Computed values

When LaYI$_{3}$Br$_{3}$ (0001) in R3, rhombohedral is calculated with DFT (r2SCAN), the surface energy per unit area is 0.02 J/m2.
When Pb$_{2}$Lu$_{2}$O$_{7}$ (111) in Fd-3m, cubic is calculated with DFT (r2SCAN) (remark: may be polar), the surface energy per unit area is 0.95 J/m2.
When BeGaAlGeN$_{4}$ (210) in Pc, monoclinic is calculated with DFT (r2SCAN), the surface energy per unit area is 2.08 J/m2.
When Zn$_{9}$C$_{8}$H$_{12}$Cl$_{18}$ (20-3) in C2, monoclinic is calculated with DFT (r2SCAN), the surface energy per unit area is 0.23 J/m2.
We ran DFT (r2SCAN) on the (331) surface of Co2FeGa in Fm-3m and found that its surface energy per unit area is 2.45 J/m2.
When BaSb$_{2}$Te$_{4}$ (001) in Cmcm, orthorhombic is calculated with r2SCAN+rVV10 (remark: perhaps lowered by a distortion), the surface energy per unit area is 0.36 J/m2.
When the (105) surface of Ba3Ca4H12BrCl in I4mm is calculated with DFT (r2SCAN), the surface energy per unit area is 0.40 J/m2.
When Ti$_{4}$Ge$_{3}$ (211) in I-43d, cubic is calculated with DFT (PBEsol), the surface energy per unit area is 2.12 J/m2.
When MnGa$_{15}$As$_{15}$Se (41-50) in R3m, rhombohedral is calculated with DFT (r2SCAN) (remark: may be polar), the surface energy per unit area is 0.89 J/m2.
When CaHf$_{7}$O$_{15}$ (10-1) in P1, triclinic is calculated with DFT (r2SCAN), the surface energy per unit area is 0.90 J/m2.
We ran DFT (r2SCAN) on LaW$_{4}$B$_{4}$ (110) in P4$_{2}$/n, tetragonal (another cut) and found that its surface energy per unit area is 1.91 J/m2.
We ran r2SCAN+rVV10 on the (10-14) surface of NaLiSc2Te4 in P-3m1 and found that its surface energy per unit area is 0.49 J/m2.
When TaNbReIn (001) in P4/nmm, tetragonal is calculated with DFT (r2SCAN), the surface energy per unit area is 0.49 J/m2.
When Ta$_{36}$InSi$_{17}$C$_{18}$ (10-11) in R3m, rhombohedral is calculated with DFT (r2SCAN), the surface energy per unit area is 2.26 J/m2.
We ran DFT (r2SCAN) on Pb$_{2}$TiGeO$_{6}$ (110) in Fm-3m, cubic and found that its surface energy per unit area is 0.72 J/m2.
We ran DFT (r2SCAN) on Li$_{2}$Hf$_{3}$N$_{4}$ (001) in Immm, orthorhombic and found that its surface energy per unit area is 0.99 J/m2.
We ran DFT (r2SCAN) on the (331) surface of IrCuBe2 in Fm-3m and found that its surface energy per unit area is 2.14 J/m2.
We ran DFT (r2SCAN) on ScNiIn (201) in Pmma, orthorhombic (no spin) and found that its surface energy per unit area is 1.37 J/m2.
When Ti$_{3}$GeO$_{8}$ (100) in P4$_{1}$22, tetragonal is calculated with DFT (r2SCAN), the surface energy per unit area is 0.82 J/m2.
We ran r2SCAN+rVV10 on CaBiO$_{2}$Cl (100) in P2$_{1}$/m, monoclinic and found that its surface energy per unit area is 0.47 J/m2.
When Cs$_{3}$WAsSe$_{3}$ (010) in Pnma, orthorhombic is calculated with DFT (r2SCAN), the surface energy per unit area is 0.19 J/m2.
We ran DFT (r2SCAN) on Sr$_{5}$NiPd$_{2}$Zn$_{2}$ (041) in Cmc2$_{1}$, orthorhombic (no spin) and found that its surface energy per unit area is 0.44 J/m2.
We ran DFT (r2SCAN) on the (010) surface of wurtzite-derived Mg2SbN3 in Cmc21 and found that its surface energy per unit area is 1.53 J/m2.
When ordered TlMg$_{6}$Cd$_{2}$In$_{0.5}$Al$_{0.5}$Se$_{9}$ (001) in P1, triclinic is calculated with DFT (r2SCAN), the surface energy per unit area is 0.19 J/m2.
We ran DFT (PBEsol) on CaPd$_{2}$Ga$_{2}$ (104) in I4/mmm, tetragonal and found that its surface energy per unit area is 1.12 J/m2.
We ran r2SCAN+rVV10 on CaYSi$_{2}$Te$_{6}$ (210) in P2$_{1}$, monoclinic (remark: perhaps lowered by a distortion) and found that its surface energy per unit area is 0.38 J/m2.
We ran DFT (r2SCAN) on Cd$_{9}$In$_{14}$GeS$_{32}$ (110) in C2/m, monoclinic and found that its surface energy per unit area is 0.41 J/m2.
When the (131) surface of Ba8Sn3Sb4O24 in Cmmm is calculated with DFT (r2SCAN) (remark: may be polar), the surface energy per unit area is 1.26 J/m2.
We ran DFT (r2SCAN) on ErScNi (100) in Pmc2$_{1}$, orthorhombic (no spin) and found that its surface energy per unit area is 1.30 J/m2.
When Ga$_{4}$As$_{2}$O$_{9}$ (011) in Cccm, orthorhombic is calculated with DFT (r2SCAN), the surface energy per unit area is 0.93 J/m2.
We ran r2SCAN+rVV10 on Mg$_{3}$Sn$_{5}$O$_{13}$ (104) in P-1, triclinic and found that its surface energy per unit area is 1.29 J/m2.
When the (10-13) surface of CeThO4 in P-3m1 is calculated with r2SCAN+rVV10, the surface energy per unit area is 1.70 J/m2.